DFT results

I1 Mn1 O2 Sb1 [P21/m], keeping the CdSbO2I lattice / HSE / net magnetic moment: 1.00 μB per atom
Au2 Mn1 Se4 Zr1 [Fmm2] / PBEsol+SOC / net magnetic moment: 0.00 μB per atom
Ni2 O5 S7 Ta4 [Amm2] / MGGAC / net magnetic moment: 0.09 μB per atom
iron monoaluminide [Cmcm] / GGA-PBEsol / net magnetic moment: 0.78 μB per atom
Fe1 La2 O6 Zn1 [R-3], pressurized to 5 GPa / r2SCAN-L / net magnetic moment: 0.20 μB per atom
Cr1 Ga1 Mn2 [Fm-3m] / PBEsol+SOC (remark: doubtful: the result may owe much to the strain of another method's geometry) / net magnetic moment: 0.96 μB per atom
MnPt7 [Fm-3m] / GGA-PBEsol (remark: not the ground state; doubtful: two programs disagree under PBEsol) / net magnetic moment: 0.63 μB per atom
Al1 Co3 V2 [P4/mmm] / WC / net magnetic moment: 0.66 μB per atom
Fe1 O6 Pb2 W1 [Fm-3m] / DFT-LDA / net magnetic moment: 0.40 μB per atom
CoPdNi4 [P3m1], +1.2% uniaxial strain along [11-20] / HISS (remark: doubtful: the cell isn't fully relaxed) / net magnetic moment: 1.03 μB per atom
YCo2SiP [I4mm] / WC / net magnetic moment: 0.20 μB per atom
SrCuO6I [P312] / AM05 / net magnetic moment: 0.00 μB per atom